Simulation summary

With ωB97X-D3(BJ), we obtain for gaseous ZnMe(SiCl3)⁻ (doublet, anion of: methyl(trichlorosilyl)zinc) a zero-point vibrational energy of 1.081 eV.
With ωB97X-D3(BJ), we obtain for gaseous PN (name: phosphorus mononitride) a zero-point vibrational energy of 0.091 eV and a harm. freq. of 1468 1/cm.
With ωB97X-D3(BJ), we obtain for gaseous ZnCp⁺ (singlet, cation of: (cyclopentadienyl)zinc) a zero-point vibrational energy of 2.291 eV.
Calculations on gaseous Zr(vinyl)4⁻ (doublet, anion of: tetravinylzirconium) with ωB97X-D3(BJ) yield a zero-point vibrational energy of 4.354 eV.